Computed values

- methylated a-SiO2 representing SiOCH, with surface densities of 2.8 nm⁻² for Si-CH3 and 1.4 nm⁻² for OH, reaction OH* + phenol → OPh* + H2O, A = 1.45 nm² per cell: r²SCAN+rVV10 (remark: one patch of a glass that a learned potential made; the slab may have a lower form) transition-state Bader charge of the reacting Si atom 3.35 e, transition-state Bader charge of the reacting H atom 0.64 e